Calculated properties

Q: What does HSE06 give for a Ta atom occupying a Ga lattice site (Ta_Ga) in zinc-blende gallium(III) arsenide (charge +1, spin 1/2, about D2d symmetry, nucleus: As with 4 Ga at 2.45 to 2.46 Å, 4.73 Å from the atom with the most spin, mean of 4 alike) (remark: the isotropic part lacks core polarization; in a test radical the isotropic part was over 25% off the all-electron value)?
A: The arsenic-75 hyperfine tensor eigenvalue with the smallest absolute value is 1.91 MHz, the ⁷⁵As hyperfine principal component A2 (ordered by magnitude) is -2.00 MHz and the arsenic-75 hyperfine tensor eigenvalue with the largest absolute value is -2.72 MHz.

Task: estimate the r2SCAN result for a free-standing 0.95 nm diameter [001] nanowire of TiSi2 (Cmcm) (18 atoms per repeat, as Ti6Si12) (remark: this method missed its lab check on elements' work functions; magnetic here, unlike the bulk, perhaps spuriously).
Answer: work function Φ 4.25 eV

Task: estimate the optB88-vdW on rev-vdW-DF2 geometries result for an ordered monolayer of the thiol C12H10S (R-SH → RS* + ½ H2, R = biphenyl-4-yl) on bare RuAl(110) surface (Γ = 3.99 molecules nm⁻², 2/cell) (remark: this kind of calculation missed its lab check; r2SCAN+rVV10's magnetism here may be an artefact; such changes were mostly too negative; noisy by about 0.05 eV).
Answer: ΔΦ -1.19 eV

Q: What does binary-encounter-Bethe (BEB) theory on G0W0 levels//ωB97X-D3(BJ) give for gaseous ZrEtCl (name: chloro(ethyl)zirconium) (remark: not checked against measurements; a ground state's spin is unsure)?
A: The Maxwellian electron-impact ionization rate coefficient at Te = 2 eV is 1.7e-15 m³/s, the Maxwellian electron-impact ionization rate coefficient at Te = 3 eV is 8.1e-15 m³/s, the Maxwellian electron-impact ionization rate coefficient at Te = 5 eV is 3.6e-14 m³/s and the Maxwellian electron-impact ionization rate coefficient at Te = 10 eV is 1.4e-13 m³/s.

Task: estimate the RPBE//rev-vdW-DF2 result for the reaction Hf(NH2)Cp2Cl2* → Hf(NH2)Cp2Cl* + Cl* on Hf/N-terminated HfN(100) (remark: this method puts whole depositions too far uphill; an adsorbate's ring lies on the surface, and has nearly left its metal).
Answer: ΔE of reaction with adsorbates at infinite separation -0.65 eV

Task: estimate the PBEsol result for the band of the wag of CH2 bonded to C and Ir (mixed with the rock of CH3 bonded to C; one mode per cell) at the reacting site after the step ZnEt2 → ZnEt* + Et* on bare (111)-oriented Ir (slab model with a cell area of 1.0 nm²) (remark: such values missed their lab check in r2SCAN+rVV10; the product may have lower forms).
Answer: harmonic frequency 1100 cm-1

Task: estimate the HSE06 ΔSCF result for a Si atom (bonded to 3 Si at 2.35 to 2.51 Å; 2.0 Å from the defect's centre; 6.2 Å into the Si from the interface) at a Si vacancy (charge 0; 7.7 Å into the Si from the interface) in a stack of SiO2 on Si(001) under 1.5% biaxial compression (remark: atoms' shifts narrowly missed their lab check; one small model of the interface; the frozen core made Si's shifts 12% too large in test molecules).
Answer: binding-energy shift of the Si 2p photoemission line from its mean position in the defect-free Si interior 0.20 eV

Task: estimate the r2SCAN + T-matrix result for Cu on C's site in 3C-SiC (F-43m) (charge +2, 1 unpaired electron) (remark: not checked against measurements; the defect's scattering is probably a little low; a charged defect's resonance can depend on the cell's size; leaves out scattering by the defect's spin or reorientation; rough, as its electronic state depends on the k-points).
Answer: f_res,min from the phonon scattering phase shifts, sharp or broad resonance 2.7 THz

Q: What does r2SCAN give for polar orthorhombic (Pca21) HfO2 with Y on 6.25% of the cation sites and compensating vacancies on 1.56% of the O sites ((111) film at +1% biaxial strain, one quasi-random Hf30Y2O63 cell) (remark: not checked against measurements)?
A: The calculated band-gap energy (counting any defect levels) is 3.94 eV.

Q: What does transition-state theory on RPBE with r2SCAN+rVV10's prefactor give for an isolated Mg adatom at the A step of stepped Au(111) (square microfacet) (remark: the same calculation in r2SCAN+rVV10 missed its lab check on barriers; the adatom is metastable, as it's lower once it enters or rearranges the surface)?
A: The per-path rate constant for interlayer hopping down the step at 25 °C is 4.1e+07 s⁻¹, the per-path rate constant for interlayer hopping down the step at 100 °C is 4e+08 s⁻¹, the per-path rate constant for interlayer hopping down the step at 250 °C is 5.5e+09 s⁻¹ and the per-path rate constant for interlayer hopping down the step at 400 °C is 2.3e+10 s⁻¹.

Task: estimate the ωB97M-V//r2SCAN+rVV10 result for the reaction Ti(NMe2)4* → Ti vacancy + Ti(NMe2)4(g) at a top Ti atom (originally bonded to 4 O and 2 F) on anatase TiO2(101) fluorinated to 10.3 F per nm² (in-plane supercell area: 1.16 nm2) (remark: not checked against measurements; a state may be metastable).
Answer: desorption energy of the volatile etch product 2.51 eV

Task: estimate the r2SCAN result for interstitial F at the coincidence interface of Al-terminated θ-CuAl2(001) with N-terminated WC-type TaN(0001) (one solute atom per 1.08 nm², matched at 3:15 surface cells, rotated by 15°, TaN strained by 0.1% and -3.7%) (remark: this method missed its lab check; an idealized interface, with no sites tried inside the TaN; it's nearly two separate defects in one place; the fracture surfaces are metastable; the host has moments that may be an artifact; the conductor would break within itself first).
Answer: Rice-Wang change in work of separation per solute atom, solute on the CuAl2 fracture surface (negative if embrittling) -0.71 eV and W_sep(segregated) − W_sep(clean) per unit area, solute on the CuAl2 fracture surface -0.11 J/m^2

Task: estimate the HSE06 result for the N-vacancy pair (N_O–V_O) in hafnon (hafnium orthosilicate) (at the global minimum of its migration energy profile) (remark: a rival form or path lies close; not checked against measurements).
Answer: relaxation volume in charge state -1 with the Fermi level at the valence band maximum -0.5 Å3 and relaxation volume (charge state -1, electron reservoir at the CBM) -4.5 Å3

Q: What does r2SCAN on HSE06 geometries give for the F-vacancy pair (F_O–V_Si) in zircon (ZrSiO4) (charge 0, spin 1/2, about Cs symmetry, nucleus: Si with 4 O at 1.62 to 1.64 Å, 4.33 Å from the atom with the most spin, mean of 2 alike) (remark: the isotropic part lacks core polarization)?
A: The isotropic hyperfine constant a(²⁹Si) is 0.71 MHz and the axial spin-dipolar term b of the ²⁹Si A-tensor (A∥ = a_iso + 2b) is -0.12 MHz.

Task: estimate the harmonic transition-state theory on RPBE//rev-vdW-DF2 result for the reaction CH3N(CH3)CHCH* → N(CH3)2* + C2H2* on Al-terminated NiAl(100).
Answer: log10 kf(200 °C) in s⁻¹ 10.6, log10 kf(300 °C) in s⁻¹ 11.3, log10 kf(400 °C) in s⁻¹ 11.9 and common logarithm of the rate constant of the back reaction in s⁻¹ per site, at 300 °C and unit coverages 4.5

Q: What does ωB97X-D3(BJ) give for the gas-phase reaction CoCp(CO) + Si(OOH)(OSiH3)3 → CoH(OOSi(OSiH3)3)Cp(CO) (second reactant: a molecular model of a hydroperoxide; surface modeled: silica)?
A: The activation entropy at 298 K and 1 bar relative to the separated reactants on the singlet surface is -233.1 J/(mol K) and the zero-point vibrational energy contribution to the enthalpy of activation from separated reactants along the singlet path is -3.3 kJ mol⁻¹.